When an O atom (in C4H13N2O3Si; bonded to O and Si) of the adsorbed product of the step O-SiH(NMe2)2* + O3 → O-Si(NMe2)2(OOOH)* (earlier: SiH(NMe2)3 binds at O-H and loses NMe2 as HNMe2) on α-cristobalite SiO2(101) with 4.9 single silanols per nm² (coverage 0.61 per nm²) is calculated with HSE06 ΔSCF on r2SCAN+rVV10 geometries (remark: its lab check passed, but had no case like this; the product may have lower forms; less sure, as electrons probably drifted into a level that the hole pulls down), the binding energy E_b of the oxygen 1s level with respect to the vacuum level of the surface without adsorbates (calibrated to one measured line) is 538.74 eV and the O 1s BE shift from the substrate signal is 0.79 eV.
We ran r2SCAN ΔSCF on r2SCAN+rVV10 geometries on a surface O atom (bonded to O and 3 La; 2.7 Å below the adsorbate-free surface's top heavy atom) beside reacted ClF3 (split into ClF2 (on La) and F (on La)) on hexagonal La2O3(0001) hydroxylated to 10.0 OH groups/nm² (coverage 0.83 per nm²) (remark: its lab check passed, but had no case like this; one of several forms of this termination; the surface is metastable, as it has a lower form; other products may be lower; a little less sure, as it converged slowly) and found that its binding energy E_b of the oxygen 1s level with respect to the vacuum level of the surface without adsorbates (calibrated to one measured line) is 535.01 eV.